At the r²SCAN level, NbCu2KSe4 (space group Ama2, no. 40) shows a magnetization M of 0.0 μ_B/atom.

According to rev-vdW-DF2, CdSbP (space group R3m, no. 160) has a magnetization M of 0.0 μ_B/atom.

According to r²SCAN, ScHfTi2Sb2 (space group I4mm) has a magnetization M of 0.0 μ_B/atom.

According to r²SCAN, Ni16Sc6Si7 (space group Fm-3m, no. 225) (remark: the magnetic order is undecided) has a magnetization M of 0.0 μ_B/atom.

According to r²SCAN, Mg2PbO4 (space group Imma, no. 74) has a magnetization M of 0.0 μ_B/atom.

At the r²SCAN level, Bi5Sn2Ba4 (space group P2/m, no. 10) shows a magnetization M of 0.0 μ_B/atom.

At the r²SCAN+rVV10 level, AcN (space group P63mc, no. 186) shows a magnetization M of 0.0 μ_B/atom.

At the HSE level, BiScO4 (space group I41md) shows a magnetization M of 0.0 μ_B/atom.